Computed values

When La4FeRu3As4O4 (P-42m) is calculated with DFT-r2SCAN, the site moments (Fe) is 2.44 μB and the site moments (As) is -0.03 μB. We ran r2SCAN+rVV10 on Ag3Te2S (Cmcm) and found that its volume is 26.4 Å³/atom. When Y3Au4 (R-3) is calculated with DFT-r2SCAN, the elastic constant (C15) is -1.5 GPa. When PbSb2O6-type CaSb2O6 (P-31m) is calculated with GW (G0W0@r2SCAN), the calculated least direct gap is 5.92 eV, the quasiparticle weight at valence top is 0.78, the quasiparticle weight at conduction bottom is 0.84, the calculated band gap with spin-orbit coupling is 5.60 eV and the calculated least direct gap with spin-orbit coupling is 5.93 eV. In the lab, it shows a band gap of 3.6 eV (layered structure).